Computed values

HSE06+D3 gives PS2 (C2/m, no. 12) a ⟨dNN⟩ (P site, 5-fold coordination) of 2.386 angstrom.